| Crystal | Symmetry | System | Method | Remark | Result |
|---|---|---|---|---|---|
| reaction intermediate of MoO₂I₂ + TiCl₄ → MoO₂ClI + TiCl₃I (ligand exchange, gas phase) | - | on the singlet surface, new bonds made with the old ones still present | ωB97X-D3(BJ) | - | r(Mo–I) of the scissile bond 2.75 angstrom; Mayer bond order of the Mo–I bond broken in the reaction 0.71; r(Ti–Cl) of the scissile bond 2.43 angstrom; Mayer bond order of the Ti–Cl bond broken in the reaction 0.62; Mo–Cl distance (bond formed in the reaction) 2.52 angstrom; Mo–Cl Mayer BO (bond made in the reaction) 0.55 |
| the reaction Cu(hfac)(cod)(g) + 8 O3(g) + 5/2 H2(g) → Cu(s) + cod(g) + 5 CO2(g) + 8 O2(g) + 6 HF(g) | - | cod: 1,5-cyclooctadiene, hfac: hexafluoroacetylacetonate | rev-vdW-DF2 | this method missed its lab check, putting depositions too far uphill | reaction energy without zero-point or thermal corrections -29.75 eV; free energy of reaction, ΔGr, at 200 °C and a partial pressure of 1 bar for each gas -35.64 eV; free energy of reaction, ΔGr, at 300 °C and a partial pressure of 1 bar for each gas -36.92 eV; free energy of reaction, ΔGr, at 400 °C and a partial pressure of 1 bar for each gas -38.19 eV |
| hydroxylated α-cristobalite SiO₂(101) (single silanols, 4.9 OH/nm²) | - | reaction La-O-H* + Zr(NMe2)4 → La-O-Zr(NMe2)3* + HNMe2 (next cycle's ligand exchange; following O-H* + LaCp3 → O-La(C5H5)2* + CpH and then O-La(C5H5)2* + H2O → O-La(C5H5)(OH)* + CpH and then O-La(C5H5)(OH)* + H2O → O-La(OH)2* + CpH; the grafted La is bonded to two O and two OH of the surface), periodic cell with a 1.63 nm² cross section | HSE06-D3(BJ)//r²SCAN+rVV10 | r2SCAN+rVV10 missed its lab check on barriers; a barrierless path may exist; a lower path may exist; other bonds change too; the starting surface has a lower form | E(TS) − E(adsorbed reactants) 0.92 eV |
| MgO (magnesia) | - | complex formed by a H interstitial defect and a Ga-on-Mg substitution (Hᵢ–Ga_Mg), charge -1, spin 1/2, about C3v symmetry, nucleus: H with 1 Ga at 1.61 Å and 3 Mg at 1.84 Å, part of the defect, 1.61 Å from the atom with the most spin | DD-PBE0 on HSE06 geometries | this charge is never the stable one | ¹H isotropic hyperfine coupling constant 192 MHz; axial component b of the ¹H hyperfine tensor (with A∥ = a + 2b) 1.47 MHz; spin density integrated over the atom's Voronoi cell 0.095 electrons |
| Si2H6 adsorbed on Si-terminated Mo3Si(110) precovered with 17.7 F per nm² | - | 1.35 nm² cell | RPBE//rev-vdW-DF2 | the same calculation in rev-vdW-DF2 missed its lab check on clean surfaces; the surface itself rearranges; it may split as it lands | Ead (negative = bound) 0.13 eV |
| In2O3 | Ia-3 | bixbyite-type structure, in tension along [111], other stresses relaxed | DFT-PBEsol | the same calculation in r2SCAN missed its lab check; earlier instabilities weren't tested | theoretical tensile strength, taken at the first true-stress peak 13.9 GPa |
| Zr(NEtMe)4 adsorbed on GaN(0001), with OH on three in four of the top Ga atoms and H2O on the rest | - | undissociated, 0.95 molecules/nm² | ωB97M-V//r²SCAN+rVV10 | not checked against measurements; the slab has an unscreened polarization field; the surface is metastable, as it has a lower form; at best metastable, as a reacted form is lower in r2SCAN+rVV10 | energy of adsorption, negative when adsorption is favorable -1.11 eV |
| ZrC (zirconium monocarbide) | Fm3̄m | vacancy-mediated Ta diffusion, occupying the Zr lattice site, associated with a missing Zr atom | PBEsol on r²SCAN geometries | the same calculation in r2SCAN missed its lab check; a lower path may be missing | diffusion activation energy at constant vacancy concentration 5.41 eV |
| sublimation 1/3 Sn3(Me)6S3(s) → SnC2H6S(g) | - | molecular solid, SG P43212, 4 f.u./primitive cell | r²SCAN-D4//rev-vdW-DF2 | the same calculation in rev-vdW-DF2 missed its lab check on differences between like compounds | enthalpy of sublimation at 298 K 210.0 kJ mol⁻¹ |
| orthorhombic (Pca2_1) ZrO₂(001) ferroelectric capacitor with Zr-terminated ZrN(111) electrodes at zero bias | - | single-domain slab with 8 cation planes, rock-salt-structured ZrN strained to match it, abrupt contacts, P = 0 for cubic fluorite | PBEsol on r²SCAN+rVV10 geometries | not checked against measurements; the electrode is strained by up to 6.2%; a band edge is near the Fermi level in r2SCAN+rVV10, so carriers may spill into the film | out-of-plane internal field E_int in the film (positive if parallel to the polarization) -2.8 MV/cm |
| gas-phase addition RuO4 + SiCl(CH3)3 → RuO3(Si(CH3)3(O))Cl | - | - | ωB97X-D3(BJ) | a species has a lower, rearranged form; a ground state's spin is unsure | Hirshfeld atomic charge q(Ru) in the product 1.01 e; Hirshfeld atomic charge q(Si) in the product 0.42 e |
| rutile SnO2 | P42/mnm | F on O's site next to N on O's site, charge 0, C2v symmetry, local vibrational mode: the 3rd highest of 3, in a phonon gap | HSE06 at r²SCAN's lattice | its lab check passed, but had no case like this | harmonic frequency ω 414 1/cm |
| Al₂O₃ film on a cation-terminated (001) In₀.₅Ga₀.₅As substrate | - | O atom (bonded to 3 Al at 1.77 to 1.80 Å; 2.2 Å from the defect's centre; 2.7 Å into the amorphous Al2O3 from the interface) at an O vacancy (charge +2; 1.7 Å into the amorphous Al2O3 from the interface) in a stack | r²SCAN ΔSCF on HSE06 geometries | atoms' shifts narrowly missed their lab check; one small model of the interface; the alloy is an ordered stand-in | O 1s core-level shift relative to the same atom in the defect-free structure 1.96 eV |
| atomic H adsorbed on Mo(321) precovered with 1.8 C6H6 per nm² | - | 1.67 nm² cell | r²SCAN+rVV10//rev-vdW-DF2 | the same calculation in rev-vdW-DF2 missed its lab check on clean surfaces | ΔE_form, H₂(g) reference -0.83 eV |
| layered hexagonal (held flat) Al0.67Sc0.33N with Si on 8.33% of the cation sites and C on 8.33% of the anion sites | - | stress-free, one quasi-random Al28Sc16Si4C4N44 cell | DFT (LDA) | not checked against measurements | relative energy with respect to the wurtzite phase 93.2 meV per formula unit |
| amorphous In-Ga-Zn oxide (In:Ga:Zn = 10:1:1) | - | In atom (bonded to 5 O at 2.09 to 2.20 Å), defect-free, quenched sample 6 | LAK on r²SCAN geometries | such values missed their lab check, which had only other elements; a learned potential made the glass | ¹¹⁵In quadrupolar coupling constant C_Q 260 MHz |
| adsorbate-free Si(001)-(2x1) | - | band of the symmetric Si-Cl stretch of Cl bonded to Si (mixed with the motion of the slab's own bonds; Ge-Si stretch of Si bonded to three Cl and Ge; the lower in wavenumber of 2 such; one mode per cell) at the reacting site after the step SiHCl3(g) → SiCl3* + H* (at the two atoms of one dimer (bare Si and bare Ge)), lateral cell size 2.4 nm² | rev-vdW-DF2 | not checked against measurements; the product may have lower forms; less sure, as it couples to atoms that were held | surface-normal component of the infrared intensity per cell 0.0 km/mol |
| monoclinic HfO2 | P21/c | W on Hf's site next to a vacancy of Hf, net spin 1 μB at charge +1 and 0 μB at charge 0, in a metastable form at charge 0 | DD-r²SCAN | one charge is never the lowest (negative U) | ε(0/+) − Ev 2.23 eV; Ec − ε(0/+) 4.35 eV |
| hydroxylated α-Al₂O₃(0001) termination with 15.3 μ-OH/nm² | - | C atom (in a molecule with no bond to the surface; bonded to 3 H and C) of intact adsorbed SiMe3(OEt), at a coverage of 0.73/nm² | r²SCAN on r²SCAN+rVV10 geometries | - | Q_Bader of C (ground state) -0.03 e; q_Bader(C) with the core hole (hole charge included) -1.12 e; Bader electrons gained by the adsorbate upon core-hole creation (overestimates the charge transfer) 0.06 |
| amorphous In-Ga-Zn-O (In:Ga:Zn = 3:1:1) | - | In atom (bonded to 6 O; 3.59 Å from the defect) at an O vacancy holding one H (charge +1; as H on metal; the missing O was bonded to 2 In and 1 Ga; nearest metals Ga at 1.8 Å, In at 2.1 Å, In at 2.6 Å, In at 3.2 Å and In at 3.7 Å) | LAK on r²SCAN geometries | such values missed their lab check, which had only other elements; a learned potential made the glass | ¹¹⁵In quadrupolar coupling constant C_Q -78 MHz |
| an O vacancy near the interface of HfO2 on GaAs(110) | - | 2.0 Å into the amorphous HfO2 from interface 1, the upper (110) face of GaAs against HfO2, at a site bonded to 3 Hf | DFT-HSE06 | one site in one model | total spin magnetization in charge state +1 1 Bohr magnetons; shortest Hf-Hf distance across the vacancy in charge state +1 3.55 angstrom; maximum Hirshfeld spin moment on a single atom (Hf), charge state +1 0.29 Bohr magnetons |
| the gas-phase dissociative electron attachment e⁻ + PdCpH → PdH⁻ + Cp | - | - | PBE0-D3(BJ)//ωB97X-D3(BJ) | not checked against measurements | Eth (thermochemical, 0 K) 0.82 eV |
| amorphous Ga-Zn oxide (Ga:Zn = 5:1) | - | Ga atom (bonded to 4 O; 3.21 Å from the defect) at an O vacancy holding one H (charge +1; as H on metal; the missing O was bonded to 3 Ga; nearest metals Ga at 1.6 Å, Ga at 1.9 Å, Ga at 3.0 Å, Ga at 3.2 Å and Ga at 3.6 Å) | DFT-r2SCAN | such values missed their lab check; a learned potential made the glass; includes a lasting rearrangement of the glass | ⁷¹Ga quadrupolar coupling constant C_Q 12.6 MHz; EFG tensor asymmetry 0.58 |
| gaseous GeMe3(dmae) | - | name: (2-dimethylaminoethoxy)trimethylgermane | G0W0@ωB97X-D3(BJ)//ωB97X-D3(BJ) | - | ionisation energy of occupied level 13, counted from the highest, degenerate levels grouped 15.5 eV; ionisation energy of occupied level 14, counted from the highest, degenerate levels grouped 16.2 eV; ionisation energy of occupied level 15, counted from the highest, degenerate levels grouped 16.9 eV; ionisation energy of occupied level 16, counted from the highest, degenerate levels grouped 19.2 eV |